DFT results

Compound  Symmetry  Case  Theory  Remark  Result
ordered Mo<sub>0.5</sub>W<sub>0.5</sub>S<sub>0.5</sub>Se<sub>1.5</sub>  P3m1, No. 156  neutral V<sub>W</sub> defect, 24 atoms per supercell  HSEsol  doubtful  net spin magnetic moment per cell 0.007 Bohr magnetons
ordered Mg<sub>0.5</sub>Zn<sub>0.5</sub>Al<sub>2</sub>O<sub>4</sub>  F-43m, No. 216  neutral Zn<sub>Al</sub> defect, 28 atoms per supercell  PBE  -  net spin magnetic moment per cell 1 Bohr magnetons; largest single-site spin moment (m<sub>max</sub>) 0.154 Bohr magnetons
SnSi<sub>3</sub>CGe<sub>3</sub>  Cm, No. 8  Nb<sub>Sn</sub> defect, substitution level 1/4  PBE  -  net spin magnetic moment per cell 0.995 Bohr magnetons; largest single-site spin moment (m<sub>max</sub>) 0.626 Bohr magnetons
Ta<sub>3</sub>Al<sub>3</sub>N<sub>8</sub>  R-3m, No. 166  C<sub>N</sub> defect (next to 3 Al and 1 Ta), substitution level 1/16  PBE  -  net spin magnetic moment per cell 0.998 Bohr magnetons; largest single-site spin moment (m<sub>max</sub>) 0.312 Bohr magnetons